Calculated properties

* elementary step MoNCl2* → MoNCl* + Cl* on β-Mo2N(001) (Mo/N termination): harmonic transition-state theory on rev-vdW-DF2 (remark: this method missed its lab check on barriers) log10 of the forward rate constant in s⁻¹ at 200 °C 8.5, log10 of the forward rate constant in s⁻¹ at 300 °C 9.3, log10 of the forward rate constant in s⁻¹ at 400 °C 9.8, log10 of the reverse rate constant in s⁻¹ at 300 °C, per site at unit coverages 6.9
* single Cu adatom on W(110) with Cr in a quarter of its top layer: PBEsol (remark: the added element's arrangement is assumed) shortest interatomic distance to Cr at the equilibrium adsorption site (lowest in energy) 2.37 Å, elevation above the unadsorbed surface's outermost atom at the energetically lowest site 1.72 Å, net Bader charge at the lowest-energy adsorption site -0.27 e, abs(ms) of the adatom from Hirshfeld partitioning, lowest-energy adsorption site 0.00 μB